* LaIrSiP (P4/nmm), neutral Si-on-Ir antisite, 32-atom cell, from the pure elements: PET-MAD-S 1.6 (machine-learned potential) E_form 2.47 eV
* Hf3Co2Ga4 (P3, No. 143), neutral Ga vacancy defect (9-fold site), 27-atom supercell, elemental reference states: MS0 (remark: doubtful: it includes the strain energy of another functional's geometry) E_form 1.87 eV
* Au3In4Sb2 (P3m1), neutral Sb vacancy (10-fold site), 36-atom cell, from the pure elements: hybrid DFT (HSE06) (remark: doubtful: it includes the strain energy of another functional's geometry) E_form 0.26 eV
* Rb2CdPb (Cmcm, No. 63), neutral Rb self-interstitial, 32-atom supercell, elemental reference states: r²SCAN+rVV10 (remark: doubtful: it includes the strain energy of another functional's geometry) E_form 0.75 eV
* CsSn2Br5 (Fmmm), neutral Br vacancy (4-fold site), 32-atom cell, from the pure elements: DFT (r2SCAN) E_form 3.28 eV
* PdAuBi6 (R-3, No. 148), neutral Bi-on-Au antisite, 32-atom supercell, elemental reference states: r²SCAN+SOC (remark: doubtful: it includes the strain energy of another functional's geometry) E_form 0.53 eV
* ordered GaAs0.6Sb0.4 (Cm, No. 8), neutral Ga vacancy defect (next to 4 As), 30-atom supercell, elemental reference states: DFT (r2SCAN) (remark: doubtful) E_form 3.27 eV
* TiNiGe (P31m, No. 157), neutral Ge vacancy defect (next to 3 Ni and 6 Ti), 27-atom supercell, elemental reference states: AM05 (remark: doubtful: it includes the strain energy of another functional's geometry) E_form 3.82 eV
* Y8As3PS3 (R-3m), neutral P interstitial, 30-atom cell, from the pure elements: DFT (LDA) (remark: doubtful: it includes the strain energy of another functional's geometry) E_form -3.99 eV
* AuSbTe2 (Cmmm, No. 65), neutral Te-on-Sb antisite, 32-atom supercell, elemental reference states: rev-vdW-DF2 E_form -0.09 eV
* ordered In0.6Ga0.4P0.8As0.2 (Cm, No. 8), neutral Cu interstitial, 30-atom supercell, elemental reference states: DFT-PBEsol (remark: doubtful) E_form 1.46 eV
* FrRbMnF6 (F-43m, No. 216), neutral Fr vacancy defect, 36-atom supercell, elemental reference states: DFT-PBEsol E_form 5.72 eV
* Pb4SnS4Se (C2/m, No. 12), neutral H interstitial, 30-atom supercell, elemental reference states: WC (remark: doubtful: it includes the strain energy of another functional's geometry) E_form 1.11 eV
* ordered In0.375Ga0.5Al0.125As (Cm, No. 8), neutral In self-interstitial, 32-atom supercell, elemental reference states: PBEsol+D3(BJ) (remark: doubtful: it includes the strain energy of another functional's geometry) E_form 2.49 eV
* ordered Sr0.5Ca1.5Zn (P4mm, No. 99), neutral Sr vacancy defect, 24-atom supercell, elemental reference states: r²SCAN+SOC E_form 1.54 eV
* Rb3BiF6 (R3, No. 146), neutral Rb vacancy defect (site 3 of 3), 30-atom supercell, elemental reference states: WC (remark: doubtful: it includes the strain energy of another functional's geometry) E_form 5.27 eV
* ZrTiMoPd (F-43m, No. 216), neutral Ti vacancy defect, 32-atom supercell, elemental reference states: DFT (r2SCAN) E_form 3.71 eV
* Sr2LaNbN4 (Pmn2_1, No. 31), neutral Sr self-interstitial, 32-atom supercell, elemental reference states: hybrid DFT (HSE06) (remark: doubtful: it includes the strain energy of another functional's geometry) E_form 3.71 eV
* SrMg2In6 (Immm, No. 71), neutral In vacancy defect (5-fold site), 36-atom supercell, elemental reference states: DFT-PBEsol (remark: doubtful: a label or description may not fit the structure that was computed) E_form 0.64 eV
* RhPt2Zn4 (I4/mmm, No. 139), neutral Zn vacancy defect, 28-atom supercell, elemental reference states: DFT (LDA) (remark: doubtful: it includes the strain energy of another functional's geometry) E_form 2.48 eV
* W6PtNi (P4/mmm, No. 123), neutral Pt-on-W antisite (next to 4 Ni and 8 W), 32-atom supercell, elemental reference states: DFT (r2SCAN) E_form -0.92 eV
* MgY3N (Pm-3m, No. 221), neutral O interstitial, 40-atom supercell, elemental reference states: DFT-PBEsol E_form -5.40 eV
* KTlS (P2_1/m, No. 11), neutral K-on-Tl antisite, 36-atom supercell, elemental reference states: PET-MAD-S 1.6 (machine-learned potential) E_form -0.89 eV
* NaCaCoH6 (F-43m), neutral Ca vacancy, 36-atom cell, from the pure elements: r²SCAN+rVV10 (remark: doubtful: it includes the strain energy of another functional's geometry) E_form 7.63 eV